First-principles data

crystal	space group	system	theory	remark	result
Ga2Ir3Fe(101) slab	P4/mmm	8.5-Å-thick slab	GGA-PBEsol	-	γ_surf 2.45 J m⁻²
In4NP2As	Amm2	v_As⁰ defect, supercell size: 32 atoms	HSE06	-	theoretical E_LUMO − E_HOMO 0.000 eV
SnY4N2S	P-6m2	Te_S defect, 1 out of 4	MACE-MPA-0 (machine-learned potential)	-	energy of substitution 2.27 eV
Co3MnHf2	P63/mmc	Zr_Hf defect, 1 out of 12	SOGGA	not the ground state; doubtful: it includes the strain energy of another functional's geometry	energy of substitution 0.23 eV
Sr10Si10O	C2/m	Ba_Sr defect (14-fold site), 1 out of 20	GGA-PBEsol	-	near-Fermi-level density of states (DOS, window half-width ≈ 0.4 eV) 0.327 states/eV per atom
BeCdSSe	P3m1	neutral Cd vacancy, 36-atom cell, from the pure elements	LDA	doubtful: it includes the strain energy of another functional's geometry	defect formation energy 1.76 eV
Al4RhIr2Ti	R-3m	-	LDA	not the ground state	magnetization M 0.07 Bohr magnetons per atom
Hg2CdS3	Cc	-	GGA-PBEsol	-	G_VRH 16.21 GPa; Hill-averaged Young's modulus 44.64 GPa; Poisson's ratio from the Hill-averaged bulk and shear moduli 0.377; polycrystalline P-wave velocity 3.499 km/s; vt (polycrystal) 1.554 km/s; elastic Debye temperature θD 178.2 K
NiMgO3	Pnma	-	vdW-DF3-opt1	-	near-Fermi-level density of states (DOS, window half-width ≈ 0.4 eV) 0.390 states/eV per atom
VAsTe	Immm	-	HSE06	-	largest local magnetic moment (spin contribution) 1.499 μB
AuCaBa3	R-3m	-	r²SCAN	-	unit cell dimension a 9.123 Å; length of lattice vector c 11.22 Å
Mo3Ta13	Amm2	v_Ta⁰ defect (site 5 of 7), supercell size: 32 atoms	r²SCAN	-	near-Fermi-level density of states (DOS, window half-width ≈ 0.4 eV) 1.051 states/eV per atom
Hf2Si	I4/mcm	-	mBEEF	-	near-Fermi-level density of states (DOS, window half-width ≈ 0.4 eV) 0.424 states/eV per atom
Al3B3As4Sb2	P3m1	Te_As defect (site 2 of 4), 1 out of 12	M06-SX	doubtful: the moment doesn't fit the electron count, so bands are partly filled on this k-mesh	theoretical E_LUMO − E_HOMO 0.000 eV; net spin magnetization integrated over the cell 1.5 μB; largest local magnetic moment (spin contribution) 0.124 μB
CrSeI	Pmmn	-	r2SCAN+rVV10	-	magnetization M 1.00 Bohr magnetons per atom
Fe2Ti5Zr6HfSe4	Cm	-	r²SCAN	-	V/N 17.8 Å^3/atom
HfNbPd	P4/nmm	(100) surface, 6.8 Å film	r²SCAN	-	⟨dNN⟩ 2.661 Å; slab thickness d between the centres of the outermost atoms 4.984 Å; shortest interatomic contact 2.605 Å
CaGa4	I4/mmm	(100) surface, 13.0 Å film	r2SCAN+D3(BJ)-ATM	-	workfunction 3.94 eV
Co3VZr2(10-10) slab	P63/mmc	4.3-Å-thick slab	GGA-PBEsol	-	workfunction 3.66 eV
Tl2RbCsI4	P2/m	Hg_Tl defect (site 1 of 2), 1 out of 8	HSE06	-	energy of substitution 1.80 eV
A15 IrMo3	-	Rh_Ir defect, 1 out of 8	r2SCAN+SOC	-	energy of substitution 0.46 eV
Ag5Au4(110) slab	I4/mmm	12.2-Å-thick slab	PET-OMat-S (machine-learned potential)	-	γ_surf 0.79 J m⁻²
In2Pd7Sr3	C2/m	v_In⁰ defect, supercell size: 36 atoms	r²SCAN	-	average outward displacement of the defect's nearest neighbors -0.052 Å; greatest distance moved by any host atom 0.560 Å
Ga3In2PAs4	Cm	Sn_In defect (next to 3 As and 1 P), 1 out of 6	HSE06	-	theoretical largest gap near EF 0.751 eV; theoretical E_LUMO − E_HOMO 0.000 eV
Hf3S2SeTe3	Cm	-	vdW-DF	-	near-Fermi-level density of states (DOS, window half-width ≈ 0.4 eV) 0.171 states/eV per atom
LaAuAs	P3m1	(11-20) surface, 11.0 Å film	GGA-PBEsol	-	workfunction 4.13 eV
Hf6TiN7	R-3m	-	r2SCAN-L	doubtful: it includes the strain energy of another functional's geometry	formation energy from the elements -1.86 eV atom⁻¹
Y3AgIn5	P31m	neutral Y vacancy, 27-atom cell	vdW-DF	-	near-Fermi-level density of states (DOS, window half-width ≈ 0.4 eV) 0.449 states/eV per atom
NbCr4Ga	F-43m	neutral Cr-on-Ga antisite, 24-atom cell	AM05	-	near-Fermi-level density of states (DOS, window half-width ≈ 0.4 eV) 0.784 states/eV per atom; degree of spin polarisation around EF 7.11 %; net spin magnetization integrated over the cell 1.163 μB; largest local magnetic moment (spin contribution) 1.222 μB
FeCo2Ga	P4/mmm	neutral Fe-on-Co antisite, 32-atom cell	GGA-PBEsol	-	average outward displacement of the defect's nearest neighbors -0.005 Å; greatest distance moved by any host atom 0.014 Å
PdBi2	Pa-3	Sn_Bi defect, 1 out of 16	GGA-PBEsol	-	energy of substitution -0.11 eV
CuIr2O6	P42/mnm	-	SevenNet-l3i5 (machine-learned potential)	-	lowest zone-center optical phonon frequency (negative if imaginary) 58.31 cm^-1